[r2SCAN+U] Co₂LiP₃O₁₀ (P2₁/m) (remark: without LO-TO splitting): top optical phonon = 1246 cm-1
[DFT (r2SCAN)] KSbO3-type Ir₃La₃O₁₁: mean phonon frequency = 335 cm-1, Debye temperature of the mean phonon frequency = 642 K, widest phonon gap = 11 cm-1, zero point energy = 62.2 meV/atom, isochoric specific heat at 298 K = 0.284 J/(g K)
[r2SCAN+U and HSE06] cobalt pyroborate (P1̄): electronic permittivity = 3.26, ionic permittivity = 4.49, refractive index = 1.80, birefringence = 0.101, reflectance below the gap = 0.082, electronic polarisability = 8.98 Å³ per formula unit; vs measured: refractive index = 1.82 (at 589 nm, least principal value)
[DFT (r2SCAN)] GaInBaF₆ (P3m1): highest polar longitudinal frequency = 524 cm-1